Computed values

When Cs2PbSn2Se4 (cesium lead tin selenide) (C2/m) is calculated with r2SCAN, the r2SCAN-calculated gap in the absence of spin-orbit effects is 0.99 eV. We ran r2SCAN+rVV10 on AuGaTe2 (gold gallium telluride) (Ibam) and found that its 11 component of the elastic stiffness tensor in Voigt notation is 78.9 GPa, its 12 component of the elastic stiffness tensor in Voigt notation is 22.3 GPa, its 13 component of the elastic stiffness tensor in Voigt notation is 18.5 GPa, its 22 component of the elastic stiffness tensor in Voigt notation is 26.1 GPa, its 23 component of the elastic stiffness tensor in Voigt notation is 10.8 GPa and its 33 component of the elastic stiffness tensor in Voigt notation is 55.5 GPa. We ran r2SCAN+rVV10 on SrLa2AlN (strontium lanthanum aluminum nitride) (P4/mmm) and found that its average Bader charge of Sr is 1.26 e, its average Bader charge of La is 1.31 e, its average Bader charge of Al is -2.01 e and its average Bader charge of N is -1.86 e. When Rb3TlTe4 (Immm) is calculated with r2SCAN+rVV10, the energy above the convex hull is 93 meV per atom, the cohesive energy (E_coh) is 2.62 eV per atom, the theoretical density is 4.44 g/cc and the formation energy E_f calculated with spin–orbit coupling (SOC) is -0.750 eV per atom. We ran r2SCAN on the Pr-Fe-Zn compound Pr6Fe13Zn (I4/mcm) and found that its 5d-projected local density of states at the Fermi level per eV per praseodymium atom is 1.07, its 3d-projected local density of states at the Fermi level per eV per iron atom is 0.58 and its 3d-projected local density of states at the Fermi level per eV per zinc atom is 0.010. When RbCoRhCl6 (rubidium cobalt rhodium chloride) (C2) is calculated with r2SCAN+U+rVV10, the hole band mass in a direction inclined at 6° to [100] is 4.5 m_0, the hole effective mass along b is 6.5 m_0 and the m_h* (6° from c*) is 12 m_0. We ran r2SCAN shifted to the HSE06 gap on CuAl3As2Se2 (P-4m2) and found that its index of refraction at 589 nm for light polarized perpendicular to the c-axis is 2.90 and its n_c(589 nm) is 2.92. When Cs4FeO3 (cesium iron oxide) (P-1) is calculated with r2SCAN+U+rVV10, the average Bader charge of Cs is 0.76 e, the average Bader charge of Fe is 1.13 e and the average Bader charge of O is -1.39 e. We ran r2SCAN+U on AgNiF4 (silver nickel fluoride) (Cmmm) and found that its volume per atom is 12.8 Å^3/atom. We ran r2SCAN on the Ni-Pt compound Ni5Pt4 (I4/mmm) and found that its heat of formation is -0.10 eV per atom. When the Rh-Pd-Ga compound RhPd2Ga3 (P4/mmm) is calculated with r2SCAN, the heat of formation is -0.60 eV per atom. We ran r2SCAN on the Rh-Ga-Al compound RhGaAl2 (Cmcm) and found that its Drude plasma frequency is 4.67 eV, its square root of the mean-square Fermi velocity is 6.79 ×10⁵ m/s, its ρ_0λ product is 16.3 ×10⁻¹⁶ Ω m², its lowest Drude plasma frequency is 3.86 eV, its plasma frequency along the direction where it is highest is 5.34 eV and its ρ_0λ along the best axis is 13.5 ×10⁻¹⁶ Ω m².